| compound | symmetry | system | method | result |
|---|---|---|---|---|
| tetragonal Co4Pt3(101) surface | #139 | 7.9 Å slab | r2SCAN meta-GGA | mean distance to the closest neighbouring atom 2.440 Å; extent of the slab's atomic coordinates along the surface normal 6.991 Å; shortest interatomic distance d_min 2.312 Å |
| orthorhombic InGaAlP3(110) surface | #36 | 3.9 Å slab | DFT (PBEsol) | surface formation energy 0.65 J/m2 |